Computed values

RPBE gives Si diffusion along the Σ19 (116)[1-10] symmetric tilt grain boundary in bcc Mo (remark: the same calculation in r2SCAN missed its lab check; may depend on the cell's width) a migration barrier of the pair of substitutional Si and a vacancy on Mo sites (along [33-1]) of 2.93 eV and a migration barrier of the Si interstitial or interstitialcy (along [33-1]) of 3.32 eV.